Simulation summary

perturbation theory (r²SCAN) predicts that KNaMg2Si4O10F2 [C2/m] has an electronic permittivity, as AMSET was given it of 2.4.
r²SCAN gives wurtz-stannite Ag2CdGeS4 a volume of 23 Å³/atom.
HSE06 predicts that Sr3WO6 [Cc] has a calculated least direct gap of 4.67 eV, a density of 6.29 g/cm³ and an energy above competing phases of -34 meV/atom.
r²SCAN gives MgO8Ti4 [F-43m, #216] a width of the clear window above the lowest plasmon of 2.45 eV, a chroma C* of 16, a lightness L* of 30, a redness a* of -4, a yellowness b* of -16 and a least plasma energy over polarisations of 0.91 eV.
r²SCAN+rVV10 predicts that InNbS2 [P-6m2] has a formation energy of -1.1 eV/atom.
r²SCAN+U predicts that ClCuH6NO6Se2 [P212121, #19] has a shear modulus of 11 GPa and a Young's modulus of 30 GPa.
r²SCAN predicts that Ca3LiN5Si2 [C2/c, #15] has a density of 3.11 g/cm³, an energy above competing phases of -10 meV/atom and a cohesive energy of 5.07 eV/atom.
r²SCAN gives N3Nb2 [Pnma, #62] a root-mean-square Fermi velocity of 3.35 10⁵ m/s, a plasma frequency along a of 2.30 eV, a plasma frequency along b of 3.54 eV and a plasma frequency along c of 1.68 eV.
r²SCAN predicts that GdCu4In [F-43m] has a formation energy of -0.3 eV/atom.
r²SCAN+rVV10 gives ScTe4Zr2 [C2/m, #12] a density of 6.37 g/cm³, an energy above competing phases of 6 meV/atom, a cohesive energy of 4.94 eV/atom and a states at Fermi level of 0.46 per eV per atom.
HSE06 gives Bi2S2Se [R3m, #160] a calculated band gap of 1.1 eV.
r²SCAN gives Fe9ZnGe2 [I4/mmm] a volume of 12 Å³/atom.
r²SCAN+U, with HSE06's ε∞ predicts that B2CrO6Y [R-3, #148] has a static dielectric constant of 11.
linear response in r²SCAN predicts that HfP [Fm-3m, #225] has an electron-phonon coupling λ of 0.82.
r²SCAN predicts that the (100) surface plane of BaO17Si5Y4 [P21/m, #11] has a surface energy of 1.2 J/m2.
r²SCAN+rVV10 predicts that BeCd4Te5 [Imm2, #44] has a formation energy of -0.5 eV/atom.
r²SCAN predicts that the (131) surface plane of HoIrSi2 [Cmcm, #63] has a surface energy of 1.4 J/m2.
r²SCAN predicts that Ag3SbS4 [Pmn21] has a density of 4.91 g/cm³, an energy above competing phases of 11 meV/atom and a cohesive energy of 3.04 eV/atom.
r²SCAN gives the (150) surface plane of ErNiSn4 [Cmmm, #65] (spin polarisation off) a surface energy of 0.8 J/m2.
r²SCAN gives the (104) surface plane of Ge2HoRh2 [I4/mmm, #139] a surface energy of 1.4 J/m2.
r²SCAN predicts that N4ScTi5 [C2/m, #12] has a phonon-limited resistivity at 300 K along the best direction in r2SCAN, with any correction for spin-orbit coupling of 22.76 μΩ cm.
r²SCAN+rVV10 predicts that La2SrTe4 [I-42d, #122] has a shear modulus of 27 GPa and a Young's modulus of 69 GPa.
AMSET without the carriers' screening of phonons (r²SCAN's bands fitted to HSE06's, with spin-orbit coupling) predicts that ε-InSe [P-6m2, #187] has a share of polar phonons in the pure crystal's scattering of electrons at 600 K of 95 %, a ratio of the best axis's peak power factor with electrons at 600 K by AMSET to the worst axis's at that doping of 1.1, a peak power factor with electrons at 600 K by AMSET along the best axis of 5.8 μW/(cm K²), a conductivity with 10¹⁹ electrons per cm³ at 600 K by AMSET of 237 S/cm and a mobility with 10¹⁹ electrons per cm³ at 600 K by AMSET of 148 cm²/(V s).
r²SCAN0 gives F6HfK2 [P-3m1, #164] a net magnetic moment of 0.0 μB/atom.